Q: What does r²SCAN+rVV10 give for AuGeSb (P213, No. 198) (cell parameters taken from AuSnSb)?
A: The theoretical band gap is 0.00 eV.

Q: What does LDA give for Zn2SnSiAs2P2 (P1, No. 1)?
A: The theoretical band gap is 0.95 eV.